According to r2SCAN meta-GGA, Lu₂OS₂ (P2₁/c, #14) (under 10 GPa) has a largest Lu–ligand distance in the first coordination shell of 2.193 angstrom and a volumetric strain of -8.012 %.